Computed values

Crystal	Symmetry	Case	Theory	Remark	Result
CrNi3	P-6m2, no. 187	-	PBEsol	-	formation enthalpy 0.04 eV per atom
cubic barium titanate	-	-	PBE	-	highest phonon frequency at q = 0 for the cell used in the calculation 706.9 1/cm
AlPO4	I-4	(100) surface, 5.1 Å film	HSE06@PBE	-	computed smallest direct gap 7.575 eV
B20 NiSi	P213	(001) surface, 6.7 Å film	r2SCAN	-	surface energy 0.95 J/m2
PtNiGa2	P4/mmm	(110) surface, 4.2 Å film	LDA	doubtful: it includes the strain energy of another functional's geometry	surface energy 1.36 J/m2
rock-salt LuSe	Fm-3m	(110) surface, 9.8 Å film	PBE	-	workfunction 3.14 eV
ZrTiN	Cmmm, no. 65	-	SevenNet-l3i5 (machine-learned potential)	without LO-TO splitting	ω_max(Γ) 493 1/cm
SrGaGeH	P3m1, no. 156	Bi_Sr defect, 1 in 9	PET-MAD-S 1.6 (machine-learned potential)	-	substitution energy 4.29 eV
ordered Al0.5In0.5Sb	P-4m2, no. 115	-	PBE+D4	-	polycrystalline shear modulus in the Voigt-Reuss-Hill approximation 24.30 GPa; Young's modulus (Voigt–Reuss–Hill average) 62.49 GPa; ΔE_mix vs. F-43m InSb and F-43m AlSb 8.201 meV atom⁻¹; isotropic Poisson ratio (VRH) 0.286; polycrystalline P-wave velocity 4.015 km s⁻¹; polycrystalline shear wave velocity 2.199 km s⁻¹
ordered Sc0.5In0.5N	P2/m, no. 10	Sc_In⁰ defect (site 1 of 2), 24-atom cell	PBEsol	-	computed largest spacing between adjacent energy levels near the Fermi level 1.474 eV; computed energy separation between the highest filled and lowest empty states 1.474 eV
RbAuO	I4/mmm, no. 139	(110) surface, 7.0 Å film	MACE-MPA-0 (machine-learned potential)	-	surface energy 0.19 J/m2
ordered Mg0.75Zn0.25F2	Pmmm, no. 47	Al_Mg defect (site 3 of 3), 1 in 9	PBE	-	a-axis length 3.114 Å; unit cell dimension b 6.774 Å; unit-cell parameter c 6.684 Å; mean distance between the dopant and its 6 nearest neighbours 1.869 Å; relative change in mean atomic volume 1.491 %
AgAl3	C2/m, no. 12	(001) surface, 9.6 Å film	PBEsol	-	average nearest-neighbour interatomic distance 2.719 Å; z_max − z_min of the slab's atomic positions 8.376 Å; shortest interatomic distance 2.662 Å
ordered Ge0.125Si0.875	Amm2, no. 38	As_Ge defect, 1 in 4	r2SCAN	doubtful	substitution energy 0.36 eV
NiAl5	P2/m, no. 10	-	EAM (force field)	-	volume per atom 14.7 A^3/atom
ScAlO3	R3c	-	PBE	doubtful	effective mass of electrons 2.91 m0
Fe3Cu	Pm-3m, no. 221	-	PBEsol	-	volume per atom 10.9 A^3/atom
GeBi2Te4	R-3m, no. 166	sheet, 2 layers	HSEsol	-	ionization potential (IP) 5.28 eV
BaSr3In4O10	P1, no. 1	-	SevenNet-0 (machine-learned potential)	-	polycrystalline shear modulus in the Voigt-Reuss-Hill approximation 40.94 GPa; Young's modulus (Voigt–Reuss–Hill average) 107.8 GPa; highest phonon frequency at q = 0 for the cell used in the calculation 610.7 1/cm; ΔE_mix vs. Ima2 Ba2In2O5 and Ima2 Sr2In2O5 2.201 meV atom⁻¹; isotropic Poisson ratio (VRH) 0.317; polycrystalline P-wave velocity 5.183 km s⁻¹
Pb3BaHF7	Amm2, no. 38	-	LAK	doubtful: it includes the strain energy of another functional's geometry	formation enthalpy -2.71 eV per atom
Ru2CoNi3Al6	Cmmm, no. 65	(010) surface, 18.7 Å film	PBEsol	-	workfunction 4.79 eV
delta3-molybdenum mononitride	-	S_N defect (site 2 of 2), 1 in 16	PBEsol	doubtful: the average over energy may be far from the value at the Fermi level itself, and can even change the other way	DOS near E_F (about ±0.4 eV) 0.431 states/eV per atom
Nb4FeSe8	C2/m, no. 12	-	LDA	doubtful: it includes the strain energy of another functional's geometry	formation enthalpy -0.87 eV per atom
AlGaB2P4	P3m1	neutral Al-on-B antisite (site 1 of 2), 32-atom cell	PBEsol	-	average outward breathing displacement of the defect's nearest neighbours 0.222 Å; maximum host-atom displacement Δr_max 0.299 Å